First-principles data

At the DFT (r2SCAN) level, CaAg2GeTe4 (space group I-42m) shows a magnetic moment of 0.00 μB/atom. According to DFT (r2SCAN), La3Cu3BiSb3 (space group C2) has a magnetic moment of 0.00 μB/atom. At the r2SCAN+rVV10 level, Mg4Ru3OsB16 (space group Pm) shows a magnetic moment of 0.00 μB/atom. According to DFT (r2SCAN), Si3As4 (space group C2/m) has a magnetic moment of 0.00 μB/atom. According to r2SCAN+rVV10, Nb(BO3)(TeO3) (space group P3) has a magnetic moment of 0.00 μB/atom. At the DFT (r2SCAN) level, PbIn2O4 (space group Pnma) shows a magnetic moment of 0.00 μB/atom. At the r2SCAN+rVV10 level, KIn3Se3 (space group Pnnm) shows a magnetic moment of 0.00 μB/atom. At the r2SCAN+U level, chromium(III) tantalate (CrTaO4) (space group P-421m) shows a magnetic moment of 0.00 μB/atom. According to r2SCAN+rVV10, Na6O(PO4)Cl (space group F-43m) has a magnetic moment of 0.00 μB/atom. At the DFT (r2SCAN) level, Rb3Y2ScSe6 (space group C2/m) shows a magnetic moment of 0.00 μB/atom. At the hybrid DFT (HSE06) level, HfTi5O12 (space group Cmmm) shows a magnetic moment of 0.00 μB/atom. At the DFT (r2SCAN) level, MgPtO3 (space group C2/m) shows a magnetic moment of 0.00 μB/atom. At the DFT (r2SCAN) level, Zr2BeSiTe (space group P-6m2) shows a magnetic moment of 0.00 μB/atom. According to r2SCAN+rVV10, ThB2C (space group Pmma) has a magnetic moment of 0.00 μB/atom. At the DFT (r2SCAN) level, ordered Zr0.75Ti0.25O2 (space group I-42m) shows a magnetic moment of 0.00 μB/atom. According to r2SCAN+U, TlPb3Cu2GaSiO8 (space group P-1) has a magnetic moment of 0.00 μB/atom. According to DFT (r2SCAN), wurtzite CdSe (space group P63mc) has a magnetic moment of 0.00 μB/atom. According to DFT (r2SCAN), MnPtAl (space group P63/mmc) has a magnetic moment of 1.34 μB/atom. At the DFT (r2SCAN) level, Er2Cu2In (space group P4/mbm) (remark: 4f moments left out) shows a magnetic moment of 0.00 μB/atom. According to DFT (PBEsol), scheelite-type zirconium(IV) silicate has a magnetic moment of 0.00 μB/atom. At the DFT (r2SCAN) level, Mn2Ni3Sb2 (space group Immm) shows a magnetic moment of 0.00 μB/atom. At the r2SCAN+rVV10 level, TeS2O8 (space group P-1) shows a magnetic moment of 0.00 μB/atom. At the DFT (r2SCAN) level, LaBiTc2O10 (space group P1) shows a magnetic moment of 0.00 μB/atom. According to r2SCAN+U, Ni5O8 (space group R-3m) has a magnetic moment of 0.00 μB/atom.